First-principles data

Compound; Space group; Theory; Density [g/cm³]; Energy above competing phases [meV/atom]; Cohesive energy [eV/atom]; States at Fermi level [per eV per atom]
Ni3Co5; Pn-3m; r2SCAN; 9.00; 59; 4.66; 0.97